crystal; case; method; remark; system potential energy measured from that of the unperturbed target and the free projectile [eV]
Br-passivated 2×1 Si(100) surface with each dimer atom capped by a single Br; one impact of a neutral 50 eV Ar atom, θ = 0°, impact point 0.1 Å from the uppermost Si atom, impact parameter 0.77 Å to an Br at +2.1 Å and 0.10 Å to an Si at 0 Å relative to the top, T_s = 0 K, at the instant of maximum projectile force; RPBE on r²SCAN geometries; "not checked against measurements; one trajectory, not a mean"; 25.92